First-principles data

According to r2SCAN+D4, Mo2Si2P5 (R3m, No. 160) has a shear modulus μ of 46 GPa and an elastic modulus (E) of 112 GPa.
At the r2SCAN+U level, Ag2Ni3Mn3FePd(PO4)6 (C2, No. 5) shows a shear modulus μ of 47.7 GPa and an elastic modulus (E) of 127 GPa.
At the r2SCAN+rVV10 level, AgAu2NbTe4 (silver gold niobium telluride) (P-42m, No. 111) shows a shear modulus μ of 16 GPa and an elastic modulus (E) of 40 GPa.
According to DFT-PBEsol, SrCuZnAl3 intermetallic (P-6m2, No. 187) has a shear modulus μ of 47 GPa and an elastic modulus (E) of 116 GPa.
At the r2SCAN+rVV10 level, zinc-blende GaAs (F-43m) shows a shear modulus μ of 48 GPa and an elastic modulus (E) of 118 GPa. Experiment gives GaAs (F-43m) a shear modulus of 46.6 GPa and a Young's modulus of 118 GPa.
At the r2SCAN+rVV10 level, LiBiTe2 (lithium bismuth telluride) (R-3m, No. 166) shows a shear modulus μ of 21 GPa and an elastic modulus (E) of 52 GPa.
According to r2SCAN+rVV10, MgAl3SiP5 (C2221, No. 20) has a shear modulus μ of 46 GPa and an elastic modulus (E) of 117 GPa.
According to DFT (r2SCAN), Zn7Mn9S16 (zinc manganese sulfide) (P-4, No. 81) has a shear modulus μ of 24 GPa and an elastic modulus (E) of 64 GPa.
According to DFT (r2SCAN), MgZnS2 (magnesium zinc sulfide) (P3m1, No. 156) has a shear modulus μ of 26 GPa and an elastic modulus (E) of 69 GPa.
According to DFT (r2SCAN), RuIn3 intermetallic (P42/mnm, No. 136) has a shear modulus μ of 54 GPa and an elastic modulus (E) of 135 GPa.
At the r2SCAN+rVV10 level, KLaP2Se6 (P21/c, No. 14) shows a shear modulus μ of 13 GPa and an elastic modulus (E) of 33 GPa.
At the DFT (r2SCAN) level, Li7MgCu4Si4 (P-43m) shows a shear modulus μ of 55 GPa and an elastic modulus (E) of 132 GPa.
At the r2SCAN+rVV10 level, BiSbSeS3 (C2/m, No. 12) shows a shear modulus μ of 15 GPa and an elastic modulus (E) of 39 GPa.
At the DFT (r2SCAN) level, Mn2Fe2Al2Si5 (manganese iron aluminum silicide) (P-4c2, No. 116) shows a shear modulus μ of 122 GPa and an elastic modulus (E) of 284 GPa.
According to DFT (r2SCAN), Ba3PbMn3O10 (barium lead manganese oxide) (Cmc21, No. 36) has a shear modulus μ of 45 GPa and an elastic modulus (E) of 115 GPa.
At the r2SCAN+U level, CdMnIn4O8 (cadmium manganese indium oxide) (F-43m, No. 216) shows a shear modulus μ of 51 GPa and an elastic modulus (E) of 137 GPa.
At the DFT (r2SCAN) level, half-Heusler ZrPdGe shows a shear modulus μ of 59 GPa and an elastic modulus (E) of 156 GPa.
At the r2SCAN+rVV10 level, Na3WSb3Te2O18 (P3, No. 143) shows a shear modulus μ of 59 GPa and an elastic modulus (E) of 151 GPa.
According to r2SCAN+rVV10, cubic CsCdBr3 has a shear modulus μ of 16 GPa and an elastic modulus (E) of 40 GPa. Measurements on CsCdBr3 (hexagonal, P63/mmc) find a shear modulus of 7.7 GPa (G66 component).
At the DFT (r2SCAN) level, ZrSn2O6 (Cmmm) shows a shear modulus μ of 98 GPa and an elastic modulus (E) of 253 GPa.
At the DFT (r2SCAN) level, LiSi11B6 (Cmce, No. 64) shows a shear modulus μ of 78 GPa and an elastic modulus (E) of 189 GPa.
At the DFT (r2SCAN) level, Ca2HfSnO6 (calcium hafnium tin oxide) (R3, No. 146) shows a shear modulus μ of 63 GPa and an elastic modulus (E) of 163 GPa.
According to DFT (r2SCAN), BeTe (P63mc) has a shear modulus μ of 43 GPa and an elastic modulus (E) of 103 GPa.
At the r2SCAN+rVV10 level, Si2O3Se (Ima2, No. 46) shows a shear modulus μ of 27 GPa and an elastic modulus (E) of 61 GPa.
At the DFT (r2SCAN) level, Ir2Pt6BeSi3 (iridium platinum beryllium silicide) (R3m, No. 160) shows a shear modulus μ of 85 GPa and an elastic modulus (E) of 227 GPa.
At the DFT (r2SCAN) level, Ba4Hf3TaO12 (barium hafnium tantalum oxide) (Im-3m, No. 229) shows a shear modulus μ of 98 GPa and an elastic modulus (E) of 249 GPa.
At the r2SCAN+rVV10 level, Hg2ZnS3 (mercury zinc sulfide) (Imm2, No. 44) shows a shear modulus μ of 19 GPa and an elastic modulus (E) of 51 GPa.
At the DFT (r2SCAN) level, CsInSb4 (Pnma) shows a shear modulus μ of 13 GPa and an elastic modulus (E) of 33 GPa.
At the r2SCAN+rVV10 level, Li2PbSe3 (lithium lead selenide) (Cmc21, No. 36) shows a shear modulus μ of 10 GPa and an elastic modulus (E) of 27 GPa.
According to r2SCAN+rVV10, Mg4HgCd2ZnSb16 (P1, No. 1) has a shear modulus μ of 14 GPa and an elastic modulus (E) of 38 GPa.
According to r2SCAN+rVV10, NF3·HF (P-1, No. 2) has a shear modulus μ of 4 GPa and an elastic modulus (E) of 10 GPa.
According to DFT-PBEsol, CaGe (calcium germanide) (Cmcm, No. 63) has a shear modulus μ of 36 GPa and an elastic modulus (E) of 88 GPa.